Relaxed structures from a DFT study of these cases:
- solid C10H14GeN2 (SMILES CC(C)(C)[N]1[Ge][NH]c2ccccc21); molecular crystal
- gaseous C10H14GeN2 (SMILES CC(C)(C)[N]1[Ge][NH]c2ccccc21)

They can include metastable forms, forms that only their symmetry keeps from distorting, and reference structures, such as a clean host or a free molecule. Many lattices were held, and may come from another functional.

The crystal (C10H14GeN2), relaxed in rev-vdW-DF2 with the lattice free:
{"group": "P-1", "cell": {"a": 15.395, "b": 15.546, "c": 18.443, "alpha": 77.38, "beta": 74.25, "gamma": 90.0}, "sites": [["C", "2i", 0.0062, 0.9255, 0.4348], ["C", "2i", 0.0228, 0.9943, 0.6847], ["C", "2i", 0.0235, 0.453, 0.1754], ["C", "2i", 0.0291, 0.3003, 0.4279], ["C", "2i", 0.0349, 0.0329, 0.1368], ["C", "2i", 0.0407, 0.3194, 0.6343], ["C", "2i", 0.041, 0.0123, 0.6044], ["C", "2i", 0.0445, 0.9615, 0.2713], ["C", "2i", 0.0449, 0.4805, 0.0945], ["C", "2i", 0.0463, 0.2422, 0.8875], ["C", "2i", 0.05, 0.1293, 0.141], ["C", "2i", 0.0657, 0.9932, 0.8487], ["C", "2i", 0.0663, 0.207, 0.3326], ["C", "2i", 0.0694, 0.3837, 0.2119], ["C", "2i", 0.0704, 0.2559, 0.8071], ["C", "2i", 0.0724, 0.88, 0.393], ["C", "2i", 0.0796, 0.3007, 0.3437], ["C", "2i", 0.084, 0.0254, 0.0542], ["C", "2i", 0.0916, 0.8974, 0.3121], ["C", "2i", 0.0926, 0.2882, 0.9246], ["C", "2i", 0.1116, 0.4399, 0.0486], ["C", "2i", 0.1299, 0.7325, 0.9013], ["C", "2i", 0.1359, 0.3429, 0.1635], ["C", "2i", 0.1405, 0.3015, 0.6276], ["C", "2i", 0.1421, 0.3175, 0.7609], ["C", "2i", 0.148, 0.6514, 0.1594], ["C", "2i", 0.1525, 0.5758, 0.4126], ["C", "2i", 0.1561, 0.2023, 0.6425], ["C", "2i", 0.1563, 0.3709, 0.0833], ["C", "2i", 0.1599, 0.7609, 0.8204], ["C", "2i", 0.1644, 0.3484, 0.8806], ["C", "2i", 0.1679, 0.7726, 0.947], ["C", "2i", 0.1764, 0.5895, 0.3322], ["C", "2i", 0.1798, 0.3261, 0.3317], ["C", "2i", 0.189, 0.3635, 0.7997], ["C", "2i", 0.1954, 0.3433, 0.5442], ["C", "2i", 0.1977, 0.6232, 0.4495], ["C", "2i", 0.2296, 0.8301, 0.7838], ["C", "2i", 0.2361, 0.8405, 0.9121], ["C", "2i", 0.2472, 0.652, 0.2859], ["C", "2i", 0.2477, 0.6334, 0.1528], ["C", "2i", 0.2507, 0.0836, 0.4077], ["C", "2i", 0.2554, 0.1214, 0.8612], ["C", "2i", 0.2626, 0.5341, 0.1674], ["C", "2i", 0.267, 0.869, 0.8319], ["C", "2i", 0.2674, 0.6857, 0.4055], ["C", "2i", 0.2786, 0.1036, 0.3265], ["C", "2i", 0.2915, 0.1296, 0.4479], ["C", "2i", 0.2917, 0.0102, 0.6668], ["C", "2i", 0.2922, 0.7004, 0.3244], ["C", "2i", 0.3028, 0.6747, 0.0694], ["C", "2i", 0.3195, 0.919, 0.6525], ["C", "2i", 0.3237, 0.92, 0.5683], ["C", "2i", 0.3336, 0.5517, 0.8938], ["C", "2i", 0.3476, 0.0914, 0.9543], ["C", "2i", 0.3483, 0.1711, 0.2838], ["C", "2i", 0.3484, 0.1405, 0.8723], ["C", "2i", 0.3604, 0.1952, 0.4068], ["C", "2i", 0.3664, 0.5724, 0.8127], ["C", "2i", 0.3676, 0.2393, 0.8665], ["C", "2i", 0.3715, 0.4612, 0.3464], ["C", "2i", 0.3735, 0.4876, 0.9374], ["C", "2i", 0.3886, 0.2162, 0.3261], ["C", "2i", 0.3993, 0.2039, 0.6938], ["C", "2i", 0.4068, 0.3435, 0.1536], ["C", "2i", 0.4142, 0.8993, 0.662], ["C", "2i", 0.4297, 0.226, 0.6132], ["C", "2i", 0.4336, 0.2496, 0.1471], ["C", "2i", 0.4352, 0.2403, 0.0656], ["C", "2i", 0.4394, 0.1369, 0.7366], ["C", "2i", 0.4398, 0.5279, 0.7736], ["C", "2i", 0.4456, 0.4437, 0.8997], ["C", "2i", 0.4586, 0.4308, 0.443], ["C", "2i", 0.4591, 0.8836, 0.3867], ["C", "2i", 0.4634, 0.4791, 0.3599], ["C", "2i", 0.4705, 0.7662, 0.8446], ["C", "2i", 0.4783, 0.4626, 0.8194], ["C", "2i", 0.4832, 0.5779, 0.3531], ["C", "2i", 0.4891, 0.907, 0.3056], ["C", "2i", 0.4998, 0.8171, 0.4274], ["Ge", "2i", 0.0534, 0.5603, 0.6686], ["Ge", "2i", 0.1715, 0.8996, 0.1581], ["Ge", "2i", 0.1828, 0.7762, 0.664], ["Ge", "2i", 0.2684, 0.4357, 0.6447], ["Ge", "2i", 0.2923, 0.1052, 0.1737], ["Ge", "2i", 0.3764, 0.7671, 0.1691], ["Ge", "2i", 0.3885, 0.6465, 0.6578], ["Ge", "2i", 0.4969, 0.0167, 0.8476], ["H", "2i", 0.0047, 0.7074, 0.3077], ["H", "2i", 0.0062, 0.811, 0.6554], ["H", "2i", 0.0087, 0.0872, 0.5023], ["H", "2i", 0.0093, 0.5347, 0.0688], ["H", "2i", 0.0101, 0.8052, 0.0781], ["H", "2i", 0.0171, 0.2897, 0.5935], ["H", "2i", 0.0184, 0.1422, 0.1982], ["H", "2i", 0.0212, 0.1732, 0.0993], ["H", "2i", 0.0322, 0.2187, 0.781], ["H", "2i", 0.0332, 0.3912, 0.6196], ["H", "2i", 0.037, 0.365, 0.4417], ["H", "2i", 0.0438, 0.7176, 0.5592], ["H", "2i", 0.0567, 0.0716, 0.0127], ["H", "2i", 0.0568, 0.2508, 0.4667], ["H", "2i", 0.0611, 0.9452, 0.7124], ["H", "2i", 0.0729, 0.2769, 0.9877], ["H", "2i", 0.0738, 0.0614, 0.8549], ["H", "2i", 0.0746, 0.4609, 0.7954], ["H", "2i", 0.0748, 0.9583, 0.0457], ["H", "2i", 0.0767, 0.6792, 0.9272], ["H", "2i", 0.0769, 0.6788, 0.7912], ["H", "2i", 0.0927, 0.9763, 0.5717], ["H", "2i", 0.0929, 0.9488, 0.8915], ["H", "2i", 0.0934, 0.1596, 0.3735], ["H", "2i", 0.0972, 0.5271, 0.4473], ["H", "2i", 0.1005, 0.1987, 0.2742], ["H", "2i", 0.1023, 0.6223, 0.2168], ["H", "2i", 0.1073, 0.989, 0.791], ["H", "2i", 0.11, 0.8306, 0.4221], ["H", "2i", 0.1194, 0.1658, 0.701], ["H", "2i", 0.1231, 0.1474, 0.1259], ["H", "2i", 0.1255, 0.6239, 0.1169], ["H", "2i", 0.1291, 0.4623, 0.9857], ["H", "2i", 0.1332, 0.1726, 0.6013], ["H", "2i", 0.1394, 0.5511, 0.3062], ["H", "2i", 0.1401, 0.7231, 0.1473], ["H", "2i", 0.1447, 0.7507, 0.0099], ["H", "2i", 0.1571, 0.0427, 0.0399], ["H", "2i", 0.1722, 0.3125, 0.5039], ["H", "2i", 0.1731, 0.2899, 0.1879], ["H", "2i", 0.1786, 0.6111, 0.5126], ["H", "2i", 0.187, 0.391, 0.3452], ["H", "2i", 0.1873, 0.415, 0.5285], ["H", "2i", 0.192, 0.8117, 0.2896], ["H", "2i", 0.1922, 0.0156, 0.3069], ["H", "2i", 0.1965, 0.0322, 0.4382], ["H", "2i", 0.2023, 0.147, 0.9029], ["H", "2i", 0.2028, 0.3847, 0.9076], ["H", "2i", 0.2075, 0.2767, 0.3707], ["H", "2i", 0.2086, 0.3387, 0.0471], ["H", "2i", 0.2213, 0.3294, 0.2722], ["H", "2i", 0.2255, 0.0235, 0.6558], ["H", "2i", 0.2264, 0.4979, 0.226], ["H", "2i", 0.2287, 0.1927, 0.6344], ["H", "2i", 0.2387, 0.505, 0.1263], ["H", "2i", 0.2416, 0.0495, 0.8712], ["H", "2i", 0.2502, 0.1521, 0.803], ["H", "2i", 0.2583, 0.9351, 0.5561], ["H", "2i", 0.2661, 0.8716, 0.9482], ["H", "2i", 0.268, 0.3326, 0.5352], ["H", "2i", 0.2698, 0.1149, 0.511], ["H", "2i", 0.277, 0.5871, 0.9213], ["H", "2i", 0.2778, 0.6453, 0.0292], ["H", "2i", 0.2812, 0.6692, 0.7876], ["H", "2i", 0.2865, 0.0162, 0.7261], ["H", "2i", 0.2925, 0.4585, 0.7743], ["H", "2i", 0.2961, 0.1176, 0.9968], ["H", "2i", 0.2967, 0.7467, 0.0539], ["H", "2i", 0.3038, 0.7234, 0.433], ["H", "2i", 0.3149, 0.262, 0.9107], ["H", "2i", 0.3177, 0.4867, 0.3878], ["H", "2i", 0.32, 0.9219, 0.8073], ["H", "2i", 0.3311, 0.0199, 0.9645], ["H", "2i", 0.3353, 0.5237, 0.1583], ["H", "2i", 0.3405, 0.3548, 0.1423], ["H", "2i", 0.3421, 0.0616, 0.6272], ["H", "2i", 0.3433, 0.8561, 0.5542], ["H", "2i", 0.3445, 0.2396, 0.7225], ["H", "2i", 0.3488, 0.4715, 0.0005], ["H", "2i", 0.3569, 0.3896, 0.3556], ["H", "2i", 0.368, 0.4929, 0.288], ["H", "2i", 0.3693, 0.2817, 0.8101], ["H", "2i", 0.3698, 0.2541, 0.0531], ["H", "2i", 0.3745, 0.9718, 0.5297], ["H", "2i", 0.3749, 0.6618, 0.0605], ["H", "2i", 0.3928, 0.2308, 0.4385], ["H", "2i", 0.3952, 0.7961, 0.2983], ["H", "2i", 0.3979, 0.2786, 0.5816], ["H", "2i", 0.4025, 0.3559, 0.2109], ["H", "2i", 0.4025, 0.0044, 0.2855], ["H", "2i", 0.4038, 0.9184, 0.4165], ["H", "2i", 0.4043, 0.4565, 0.4837], ["H", "2i", 0.4133, 0.1008, 0.9658], ["H", "2i", 0.4209, 0.9018, 0.7192], ["H", "2i", 0.4214, 0.7189, 0.8906], ["H", "2i", 0.4294, 0.602, 0.3956], ["H", "2i", 0.4312, 0.8332, 0.6521], ["H", "2i", 0.4333, 0.2496, 0.8776], ["H", "2i", 0.4416, 0.2685, 0.2968], ["H", "2i", 0.4431, 0.3593, 0.4522], ["H", "2i", 0.4521, 0.4118, 0.6342], ["H", "2i", 0.4528, 0.8334, 0.851], ["H", "2i", 0.4533, 0.1737, 0.0572], ["H", "2i", 0.4574, 0.3925, 0.1106], ["H", "2i", 0.4623, 0.7587, 0.789], ["H", "2i", 0.4648, 0.948, 0.6187], ["H", "2i", 0.466, 0.5738, 0.207], ["H", "2i", 0.4765, 0.7983, 0.4906], ["H", "2i", 0.4769, 0.3932, 0.9338], ["H", "2i", 0.4777, 0.5597, 0.5426], ["H", "2i", 0.4871, 0.288, 0.023], ["H", "2i", 0.4872, 0.6193, 0.2957], ["N", "2i", 0.04, 0.5115, 0.7733], ["N", "2i", 0.0403, 0.3669, 0.292], ["N", "2i", 0.0742, 0.9714, 0.1917], ["N", "2i", 0.1279, 0.7274, 0.7689], ["N", "2i", 0.156, 0.8584, 0.2643], ["N", "2i", 0.1744, 0.3431, 0.6809], ["N", "2i", 0.2433, 0.0636, 0.2804], ["N", "2i", 0.2507, 0.8486, 0.7037], ["N", "2i", 0.2564, 0.4233, 0.7502], ["N", "2i", 0.2814, 0.6753, 0.206], ["N", "2i", 0.3334, 0.6346, 0.7634], ["N", "2i", 0.3593, 0.7602, 0.2746], ["N", "2i", 0.3656, 0.1825, 0.2042], ["N", "2i", 0.4209, 0.1065, 0.816], ["N", "2i", 0.4539, 0.9705, 0.2591], ["N", "2i", 0.4623, 0.5567, 0.6936]]}

A free molecule (10 C, 1 Ge, 14 H and 2 N atoms), relaxed in rev-vdW-DF2:
27
pbc="F F F"
H -2.271 -3.125 -2.719
H -0.586 -3.677 -0.965
H -2.874 -0.739 -3.145
H 0.487 -1.921 0.345
H -2.456 1.65 -2.479
H -0.507 0.548 2.684
H 1.152 0.05 3.115
H 0.143 -0.992 2.087
H 1.657 2.856 0.724
H 2.003 2.216 2.349
H 0.352 2.744 1.943
H 2.155 -0.82 0.208
H 3.017 0.21 1.374
H 2.65 0.819 -0.263
Ge -0.814 2.495 -0.643
C -1.8 -2.329 -2.141
C -0.853 -2.636 -1.156
C -2.137 -1.001 -2.381
C -0.241 -1.632 -0.408
C -1.53 0.019 -1.637
C -0.563 -0.277 -0.628
N -1.777 1.365 -1.777
N -0.07 0.861 0.004
C 0.401 0.049 2.31
C 1.251 2.245 1.546
C 2.265 0.209 0.569
C 0.945 0.812 1.087
